Simulation summary

Q: What does r2SCAN+rVV10 give for an interstitial F atom in aluminum antimonide (AlSb)?
A: The Bader charge on F for defect charge state q = +1 is -0.91 e and the Bader charge on F for defect charge state q = -1 is -1.00 e.

Task: estimate the DFT (r2SCAN) result for an O atom (bonded to 2 In, 1 Ga and 1 Zn at 1.97 to 2.54 Å) in amorphous InGaZnO4 (a-InGaZnO4) (quenched structure 5, no defects) (remark: such values missed their lab check; a learned potential made the glass).
Answer: ¹⁷O quadrupole coupling C_Q (eQV_zz/h) 1.72 MHz and EFG asymmetry parameter η 0.84